Computed values

According to r2SCAN meta-GGA, Hf2Al (space group P63/mmc) has an absorption of a small sphere in water (400 to 700 nm) of 12 μm²/μm³ and an absorption of a small sphere in water (700 to 1350 nm) of 4.8 μm²/μm³. According to r2SCAN meta-GGA, Ti$_2$SiP$_3$ (space group P$\bar{4}$m2, tetragonal) has an absorption of a small sphere in water (400 to 700 nm) of 8.0 μm²/μm³ and an absorption of a small sphere in water (700 to 1350 nm) of 4.1 μm²/μm³. According to r2SCAN meta-GGA, MgPd$_4$Cu$_3$ (space group P4/mmm, tetragonal) has an absorption of a small sphere in water (400 to 700 nm) of 20 μm²/μm³ and an absorption of a small sphere in water (700 to 1350 nm) of 4.8 μm²/μm³. According to r2SCAN meta-GGA, Y2IrGa3 (space group P63/mmc) has an absorption of a small sphere in water (400 to 700 nm) of 11 μm²/μm³ and an absorption of a small sphere in water (700 to 1350 nm) of 3.9 μm²/μm³. According to r2SCAN+rVV10, Y3RhTe (space group P21/m) has an absorption of a small sphere in water (400 to 700 nm) of 18 μm²/μm³ and an absorption of a small sphere in water (700 to 1350 nm) of 9.1 μm²/μm³. At the r2SCAN meta-GGA level, Zr$_4$Au$_3$In (space group P4/mmm, tetragonal) shows an absorption of a small sphere in water (400 to 700 nm) of 20 μm²/μm³ and an absorption of a small sphere in water (700 to 1350 nm) of 7.2 μm²/μm³. According to r2SCAN meta-GGA, Mg$_2$Ag (space group P$\bar{6}$2m, hexagonal) has an absorption of a small sphere in water (400 to 700 nm) of 8.3 μm²/μm³ and an absorption of a small sphere in water (700 to 1350 nm) of 3.1 μm²/μm³. According to r2SCAN meta-GGA, Ca$_3$Ir$_2$Sn$_4$ (space group C2/m, monoclinic) has an absorption of a small sphere in water (400 to 700 nm) of 19 μm²/μm³ and an absorption of a small sphere in water (700 to 1350 nm) of 5.9 μm²/μm³. At the r2SCAN meta-GGA level, AgAu$_6$ (space group R$\bar{3}$, rhombohedral) shows an absorption of a small sphere in water (400 to 700 nm) of 36 μm²/μm³ and an absorption of a small sphere in water (700 to 1350 nm) of 0.73 μm²/μm³. According to r2SCAN+rVV10, Tl$_2$Sn$_2$Se$_3$ (space group C2/m, monoclinic) has an absorption of a small sphere in water (400 to 700 nm) of 7.7 μm²/μm³ and an absorption of a small sphere in water (700 to 1350 nm) of 1.1 μm²/μm³. According to r2SCAN meta-GGA, Mg$_8$Au$_2$Ga (space group C2/m, monoclinic) has an absorption of a small sphere in water (400 to 700 nm) of 11 μm²/μm³ and an absorption of a small sphere in water (700 to 1350 nm) of 3.1 μm²/μm³. At the r2SCAN meta-GGA level, Y$_3$RhPd$_2$ (space group Cmmm, orthorhombic) shows an absorption of a small sphere in water (400 to 700 nm) of 29 μm²/μm³ and an absorption of a small sphere in water (700 to 1350 nm) of 7.0 μm²/μm³. At the r2SCAN+U level, 4H-BaCrO$_3$ (space group P6$_3$/mmc, hexagonal) shows an absorption of a small sphere in water (400 to 700 nm) of 4.8 μm²/μm³ and an absorption of a small sphere in water (700 to 1350 nm) of 9.0 μm²/μm³. According to r2SCAN meta-GGA, Ba$_5$Pb$_3$ (space group I4/mcm, tetragonal) has an absorption of a small sphere in water (400 to 700 nm) of 19 μm²/μm³ and an absorption of a small sphere in water (700 to 1350 nm) of 4.1 μm²/μm³. According to r2SCAN meta-GGA, La$_2$Ni$_3$GaSn$_4$ (space group P$\bar{4}$m2, tetragonal) has an absorption of a small sphere in water (400 to 700 nm) of 15 μm²/μm³ and an absorption of a small sphere in water (700 to 1350 nm) of 6.6 μm²/μm³. At the r2SCAN+rVV10 level, Ba$_2$LaS$_3$ (space group C2/m, monoclinic) shows an absorption of a small sphere in water (400 to 700 nm) of 3.4 μm²/μm³ and an absorption of a small sphere in water (700 to 1350 nm) of 30 μm²/μm³.